HSE06 hybrid DFT predicts that a defect pair of substitutional O on the P site and substitutional Zn on the Ga site in GaP (charge -1, spin 1/2, about Cs symmetry, nucleus: Ga with 4 P at 2.36 to 2.37 Å, 3.94 Å from the atom with the most spin) (remark: this charge is never the stable one; the isotropic part lacks core polarization) has a smallest-magnitude principal value of the ⁶⁹Ga hyperfine tensor of 110 MHz, a ⁶⁹Ga principal hyperfine coupling constant (second largest in magnitude) of 112 MHz and a ⁶⁹Ga principal hyperfine coupling constant (largest in magnitude) of 126 MHz.
HSE06 hybrid DFT gives a defect pair of substitutional Fe on the Ga site and F in an interstitial position in GaN (charge -1, spin 5/2, about Cs symmetry, nucleus: Ga with 4 N at 1.90 to 1.96 Å, 3.2 Å from the atom with the most spin, mean of 2 alike) (remark: the isotropic part lacks core polarization) a smallest-magnitude principal value of the ⁶⁹Ga hyperfine tensor of 2.98 MHz, a ⁶⁹Ga principal hyperfine coupling constant (second largest in magnitude) of 3.91 MHz and a ⁶⁹Ga principal hyperfine coupling constant (largest in magnitude) of 5.73 MHz.
HSE06 hybrid DFT gives substitutional Hg on the Ga site in β-Ga2O3 (C2/m, No. 12) (charge 0, spin 1/2, on the Ga site with 6 O at a mean 2.00 Å, about C1 symmetry, nucleus: Ga with 4 O at 1.83 to 1.85 Å, 3.32 Å from the atom with the most spin) (remark: the isotropic part lacks core polarization) a smallest-magnitude principal value of the ⁶⁹Ga hyperfine tensor of -25.2 MHz, a ⁶⁹Ga principal hyperfine coupling constant (second largest in magnitude) of -29.6 MHz and a ⁶⁹Ga principal hyperfine coupling constant (largest in magnitude) of -30.1 MHz.